compound & symmetry & system & theory & calculated band gap Eg [eV] \\
\hline
rhombohedral nickel germanide (NiGe) & R-3m & (11-20) face, 5.6 Å thick film & DFT (LDA) & 0.00 \\
monoclinic ZrHfSe2Te2 & Cm & free-standing 2D crystal, layer count 1 & DFT (LDA) & 0.00 \\
CsKCl2 & C2/m & - & HSE06@PBE & 6.29 \\
cubic Al4AsSb3 & P-43m & - & HSE03 & 1.29 \\